When Pb$_2$MgZn$_3$S$_6$ (lead magnesium zinc sulfide) [Pm] is calculated with PBEsol (remark: doubtful), the electron effective mass m* is 0.55 m0.

We ran PBEsol+D3(BJ) on Ba2SiO4 [P21/m] and found that its electron effective mass m* is 0.45 m0.

We ran r2SCAN on Cu$_2$HgAl$_2$S$_5$ (copper mercury aluminum sulfide) [Cm] and found that its electron effective mass m* is 0.24 m0.

We ran PBEsol on SnZrSe$_2$S$_2$ [P$\bar{4}$] (at 4.5 GPa) and found that its electron effective mass m* is 0.47 m0.

In the lab, unstrained In2O3 (cubic, Ia-3) shows an electron mass of 0.3 m_e. We ran r2SCAN+D4 on corundum-type In$_2$O$_3$ [R$\bar{3}$c] (under +2.25% shear between [1$\bar{1}$00] and [11$\bar{2}$0]) and found that its electron effective mass m* is 0.19 m0.

We ran r2SCAN on MgPb4SSe4 [I4/m] and found that its electron effective mass m* is 0.22 m0.

When ilmenite-type NbLiO$_3$ is calculated with PBEsol (remark: doubtful), the electron effective mass m* is 2.28 m0.

We ran r2SCAN+D3(BJ) on HfTiSn$_2$S$_8$ (hafnium titanium tin sulfide) [P3m1] (remark: doubtful) and found that its electron effective mass m* is 1.17 m0.

When AlGaBP$_3$ [Imm2] (constrained to the InAlBP$_3$ lattice) is calculated with PBEsol, the electron effective mass m* is 0.36 m0.

When PdS$_2$Br$_6$ [P$\bar{1}$] (constrained to the PdSe$_2$Br$_6$ lattice) is calculated with HSEsol, the electron effective mass m* is 1.60 m0.

We ran r2SCAN on CaCO$_3$ [Pmmn] (constrained to the SrCO$_3$ lattice) (remark: doubtful) and found that its electron effective mass m* is 2.20 m0.

When PdGeS$_4$ [P2/m] is calculated with MS1, the electron effective mass m* is 0.39 m0.

When C18H4Br4N4S4 [P-1] (at 2 GPa) is calculated with rVV10 (remark: doubtful), the electron effective mass m* is 0.89 m0.

When Hf2Ni2AlAs [I-42d] is calculated with r2SCAN (remark: doubtful: the result may have an error that comes from the set-up or the analysis), the electron effective mass m* is 0.64 m0.

We ran HSE06 on Li9BiSb2 [Immm] (+1.5% biaxial strain in the (001) plane, other dimensions held) (remark: doubtful) and found that its electron effective mass m* is 0.33 m0.

When SeBr$_3$ [Cm] is calculated with HSE06+D3 (remark: doubtful), the electron effective mass m* is 1.72 m0.

When BSiSbN$_4$ [R3] is calculated with LDA, the electron effective mass m* is 1.11 m0.

When monoclinic TaInO$_4$ (+2% biaxial strain in (010), no Poisson relaxation) is calculated with mBJ, the electron effective mass m* is 1.20 m0.

When RbICl$_2$ [P6$_3$/mmc] is calculated with r2SCAN, the electron effective mass m* is 1.07 m0.

We ran rVV10 on C$_{26}$H$_{12}$F$_6$P$_2$S$_4$ [P$\bar{1}$] (remark: doubtful) and found that its electron effective mass m* is 3.62 m0.

We ran rVV10 on C7H4BrNS [P2_1] (at 3 GPa) and found that its electron effective mass m* is 1.53 m0.

We ran rVV10 on C12H10Cl2ZnN2O4 [P-1] and found that its electron effective mass m* is 2.78 m0.

When Al$_7$As$_4$Sb$_3$ [R3] (+2.4% [0001] uniaxial strain, lateral dimensions fixed) is calculated with LDA (remark: doubtful), the electron effective mass m* is 0.09 m0.

We ran r2SCAN+D3(BJ) on MoW$_3$Se$_4$Te$_4$ [Cm] (remark: doubtful) and found that its electron effective mass m* is 0.51 m0.